Calculated properties

[EV93] Ge2 Sr1 Te3 [#71] (remark: doubtful): ε∞ (isotropic average) = 24.35, orientationally averaged refractive index in the long-wavelength limit = 4.934
[DFT (PBEsol)] Al2 Ga2 P3 Sb1 [#8] (remark: doubtful): ε∞ (isotropic average) = 10.76, orientationally averaged refractive index in the long-wavelength limit = 3.280